Task: estimate the r2SCAN+rVV10 result for the (10$\bar{2}$) facet of monoclinic potassium hexachlorostannate(IV) (Cl termination above KCl).
Answer: surface energy 0.16 J m-2

Task: estimate the DFT-r2SCAN result for a (01$\bar{1}$2)-oriented Cr3 Cu2 S8 Ta1 surface (R$\bar{3}$m) (a half-occupied layer of Cu termination above CrTaS$_{4}$).
Answer: work function 4.68 eV

Q: What does DFT-r2SCAN give for the neutral point defect V$_{\mathrm{Si}}$ in orthorhombic zinc silicon nitride (Si-rich)?
A: The unrelaxed formation energy E$_{f}$ is 12.26 eV and the Δμ$_{tot}$ is 0.0 μ_B.

Task: estimate the r2SCAN with HSE06 band edges result for the point defect V$_{\mathrm{O}}$ in B6 Ca1 Hf1 O18 Sr6 (R$\bar{3}$) (site 18f at 0.01 0.26 0.19).
Answer: zero-phonon line for hole capture in charge state 0 3.58 eV, d$_{FC}$ (hole capture, initial charge state 0) 1.49 eV, avg. phonon energy (h⁺ capture at q = 0) 88 meV, Huang–Rhys factor (lower bound) for hole capture in the 0 charge state 17.0, classical activation energy for non-radiative capture of a hole by the defect with charge 0 0.74 eV and peak photon energy emitted if hole capture by the 0 charge state is radiative 2.10 eV

Q: What does DFT-r2SCAN give for a (010)-oriented Nb1 W5 surface (Cmmm) (a half-occupied layer of NbW termination above 2 W)?
A: The change in distance of the outermost Nb atoms from the slab midplane on relaxation is -0.10 Å and the change in distance of the outermost W atoms from the slab midplane on relaxation is -0.24 Å.

Q: What does DFT-r2SCAN give for the neutral point defect V$_{\mathrm{C}}$ in tetragonal yttrium dicarbide (C-rich)?
A: The formation enthalpy is 0.47 eV.

Task: estimate the DFT-r2SCAN result for the (10$\bar{1}$0) facet of hexacelsian (barium aluminosilicate) (P$\bar{3}$) (a half-occupied layer of BaO$_{2}$ termination above AlSiO).
Answer: surface energy 1.30 J m-2

Task: estimate the DFT-HSE06 result for MoS$_{2}$ (molybdenum disulphide) (P6$_{3}$/mmc).
Answer: calculated monolayer energy gap 2.14 eV

Q: What does DFT-r2SCAN give for the (100) surface of TiRhIrZn (F-43m) (ending in half a plane of TiZn over RhIr)?
A: The change in distance of the outermost Ti atoms from the slab midplane on relaxation is -0.29 Å and the change in distance of the outermost Zn atoms from the slab midplane on relaxation is -0.03 Å.

Task: estimate the r2SCAN with HSE06 band edges result for the point defect V$_{\mathrm{Hf}}$ in Hf1 Ru2 Si1 (Fm$\bar{3}$m) (in the growth that favours it most) (remark: further charges may be stable).
Answer: defect formation energy of the -4 charge state for E$_{F}$ at the valence band edge 1.90 eV

Q: What does r2SCAN with HSE06 band edges give for the point defect C$_{\mathrm{N}}$ in C1 Ho2 N6 Si4 (P2$_{1}$/c) (site 4e at 0.46 0.71 0.99, in the growth that favours it most)?
A: The defect formation energy of the +1 charge state for E$_{F}$ at the valence band edge is 1.68 eV, the defect formation energy of the 0 charge state for E$_{F}$ at the valence band edge is 2.17 eV and the defect formation energy of the -1 charge state for E$_{F}$ at the valence band edge is 3.80 eV.

Q: What does DFT-HSE06 give for Si$_{\mathrm{Ga}}$–H$_{\mathrm{i}}$ in zinc-blende gallium(III) arsenide?
A: The pair binding energy (Si$_{\mathrm{Ga}}^{1+}$ + H$_{\mathrm{i}}^{1+}$ ⇌ (Si$_{\mathrm{Ga}}$–H$_{\mathrm{i}}$)$^{2+}$, energy released on pairing) is -0.28 eV and the pair binding energy (Si$_{\mathrm{Ga}}^{1+}$ + H$_{\mathrm{i}}^{1-}$ ⇌ (Si$_{\mathrm{Ga}}$–H$_{\mathrm{i}}$)$^{0}$, energy released on pairing) is 1.05 eV.